Simulation summary

CAM-B3LYP run on Cd3ZnSe2Te2 [P3m1] finished: calculated minimum direct band gap = 3.534 eV